DFT results

Task: estimate the r2SCAN+rVV10 result for the band of the O-H stretch of weakly hydrogen-bonded OH bonded to Si (one mode per cell) at the reacting site after the step O-H* + Ru(EtCp)(dmpd) → O-Ru(dmpd)* + EtCpH (dmpd = 2,4-dimethylpentadienyl) on low-cristobalite SiO2(101) (single-silanol coverage: 4.9 nm⁻²) (cell area 1.6 nm²) (remark: such values missed their lab check in r2SCAN+rVV10; the product may have lower forms).
Answer: vibrational frequency in the harmonic approximation 3414 cm-1 and ω_harm (D in place of H) 2490 cm-1